Computed values

tetragonal Al3NiPd2 (P4/mmm) / r2SCAN / electron-phonon resistivity at 300 K 8.0 μΩ cm
Mo2GeSi3 (P4/nmm) / r2SCAN / electron-phonon resistivity at 300 K 17.9 μΩ cm
hexagonal HfS (hafnium monosulfide) (P63/mmc) / r2SCAN (remark: doubtful: two programs disagree under PBEsol) / electron-phonon resistivity at 300 K 30.8 μΩ cm
tetragonal CNNb2W2 (I-4m2) / PBEsol / electron-phonon resistivity at 300 K 21.3 μΩ cm
tetragonal IrSi2Ti2 (P4/mbm) / PBEsol (remark: doubtful) / electron-phonon resistivity at 300 K 87.6 μΩ cm
La2NiGe3 (Pmm2) / r2SCAN / electron-phonon resistivity at 300 K 102.7 μΩ cm
tetragonal Cu2RhZn3 (P4/mmm) / r2SCAN / electron-phonon resistivity at 300 K 6.9 μΩ cm
fcc aluminium, under +2.25% shear between [001] and [110] / r2SCAN / electron-phonon resistivity at 300 K 2.2 μΩ cm; vs observed: unstrained Al (fcc, Fm-3m): resistivity = 2.82 μΩ cm (293 K)
rhombohedral GaLaNiPt (R3m) / r2SCAN / electron-phonon resistivity at 300 K 25.2 μΩ cm
hexagonal C2STi4Zn (P-6m2), constrained to the V4ZnC2S lattice / PBEsol / electron-phonon resistivity at 300 K 36.7 μΩ cm
orthorhombic ordered LaAl1.5Ga0.5 (Pmm2) / PBEsol / electron-phonon resistivity at 300 K 44.2 μΩ cm
tetragonal Hf2SeSi2Te (P4mm) / PBEsol (remark: doubtful) / electron-phonon resistivity at 300 K 22.9 μΩ cm
NbZn (P21/m) / r2SCAN / electron-phonon resistivity at 300 K 31.7 μΩ cm
Ti2MoZn (Fm-3m) / PBEsol / electron-phonon resistivity at 300 K 41.1 μΩ cm
trigonal AlC2N2Ti3 (P3m1) / r2SCAN / electron-phonon resistivity at 300 K 28.9 μΩ cm
ScAl2B6 (P6/mmm) / r2SCAN / electron-phonon resistivity at 300 K 11.6 μΩ cm
hexagonal Au2MgTi (P63/mmc), constrained to the MgScAu2 lattice / PBEsol (remark: doubtful) / electron-phonon resistivity at 300 K 125.3 μΩ cm
hexagonal C2SiTi2V (P-6m2) / r2SCAN / electron-phonon resistivity at 300 K 41.1 μΩ cm
AlB2-type titanium diboride / PBEsol (remark: doubtful: two programs disagree under PBEsol) / electron-phonon resistivity at 300 K 6.4 μΩ cm; vs observed: resistivity = 9 μΩ cm (298 K, probably sintered sample)
HfTaNbC3 (P3m1), +2.4% biaxial strain in the (11-20) plane / PBEsol / electron-phonon resistivity at 300 K 24.3 μΩ cm
La3ScS4 (Cmmm) / PBEsol / electron-phonon resistivity at 300 K 22.0 μΩ cm
Ba (Im-3m), -1.5% biaxial strain in the (001) plane / r2SCAN / electron-phonon resistivity at 300 K 25.0 μΩ cm; vs observed: unstrained Ba (bcc, Im-3m): resistivity = 35.9 μΩ cm (293 K)
TaZnAl2 (I-4m2) / PBEsol / electron-phonon resistivity at 300 K 14.0 μΩ cm
tetragonal AuNi2W (P4/mmm) / r2SCAN / electron-phonon resistivity at 300 K 9.3 μΩ cm
tetragonal AlIn6Zr (P4/mmm) / r2SCAN / electron-phonon resistivity at 300 K 36.5 μΩ cm
monoclinic GeSi3V3W (Pm) / r2SCAN / electron-phonon resistivity at 300 K 29.7 μΩ cm
tetragonal Si2TiZr2 (P4/mbm), constrained to the TiTa2Si2 lattice / r2SCAN / electron-phonon resistivity at 300 K 33.2 μΩ cm
trigonal Al3Cu2Ru (P-3m1) / r2SCAN / electron-phonon resistivity at 300 K 10.7 μΩ cm
orthorhombic NbW (Cmme) / r2SCAN / electron-phonon resistivity at 300 K 7.9 μΩ cm
trigonal Al2C2Hf3Ta (P3m1) / r2SCAN / electron-phonon resistivity at 300 K 24.8 μΩ cm
orthorhombic PtB (platinum monoboride) (Pnma) / PBEsol / electron-phonon resistivity at 300 K 23.3 μΩ cm
monoclinic Pt2ScSi2 (C2/m) / PBEsol / electron-phonon resistivity at 300 K 17.8 μΩ cm